Simulation summary

With r2SCAN+rVV10, we obtain for the added Ni atom (originally bonded to 3 Ni) carrying 2 CH3COO on (111) surface of nickel with one adatom (surface area of 1.30 nm² per cell) a Bader atomic charge of Ni of 0.63 e, a total Bader charge on the ligands of -1.32 e, an outward atomic displacement of Ni of 0.08 Å, a length of the shortest bond between Ni and a surface atom of 2.26 Å and a number of remaining Ni–surface bonds of 4.